{"compound": "trigonal MgSn2Se3", "space_group": "P-3m1", "method": "SCAN+rVV10", "E_f [eV atom⁻¹]": -0.67}
{"compound": "monoclinic Bi2Sb2SeSTe4", "space_group": "P2/m", "method": "rVV10", "E_f [eV atom⁻¹]": -0.25}
{"compound": "orthorhombic IrAsTe", "space_group": "Pmn2_1", "method": "DFT (r2SCAN)", "remark": "doubtful: two programs disagree under PBEsol", "E_f [eV atom⁻¹]": -0.50}
{"compound": "tetragonal HfCdGa2", "space_group": "P4/mmm", "method": "PET-OMat-S (machine-learned potential)", "E_f [eV atom⁻¹]": -0.25}